ordered InSb₀.₇₅As₀.₂₅ in P4̄3m by PET-OMat-S (machine-learned potential) -> estimated Vickers hardness (empirical correlation) 2.806 GPa, longitudinal acoustic velocity (polycrystalline average) 3.388 km/s, transverse wave speed cT in a polycrystalline solid 1.859 km/s, Debye temperature from elastic constants 189.2 K
C40 NbSi2 in P6422, (0001) surface, 13.1 Å film by r2SCAN (remark: doubtful: it includes the strain energy of another functional's geometry) -> E_surf 2.36 J m⁻²
PtPdSi2 in Pmc21, (010) surface, 12.1 Å film by vdW-DF-cx (remark: doubtful: it includes the strain energy of another functional's geometry) -> E_surf 2.39 J m⁻²
ordered CdSe₀.₅Te₀.₅(112̄0) surface in P3m1, 6.7 Å film by PBE (remark: doubtful: it includes the strain energy of another functional's geometry) -> E_surf 0.19 J m⁻²
FeB(001) surface in Pnma, 5.9 Å film by PBEsol -> magnetization M 0.86 μB/atom
ordered ZnS₀.₅Se₀.₅(010) surface in Pmc2₁, 6.8 Å film by LDA -> E_surf 0.54 J m⁻²
ordered TiNiGe₀.₅Si₀.₅(100) surface in Pmn2₁, 7.3 Å film by PBE -> electronic density of states near the Fermi level (within about 0.2 eV) 0.961 states/eV per atom
Mg3CdI8, sheet by PBE -> formation energy per atom -1.07 eV/atom
RhAl₃(111) surface in Pm3̄m, 17.7 Å film by MACE-MPA-0 (machine-learned potential) -> E_surf 0.84 J m⁻²
Al₃BP₄, sheet by PBEsol -> mean in-plane stiffness (2D Young's modulus) 68.61 N/m
AlP in R3̄m by PBE -> unit-cell parameter a 3.885 Å, unit cell dimension c 19.76 Å, density ρ 2.235 g/cm3, mean nearest-neighbour (NN) spacing 2.323 Å, minimum interatomic distance 2.242 Å; vs experiment: AlP (cubic, F-43m): density = 2.4 g/cm³ (300 K)
SnSi7C8 in Pm by r2SCAN -> unit-cell parameter a 5.442 Å, lattice parameter b 3.134 Å, unit cell dimension c 10.30 Å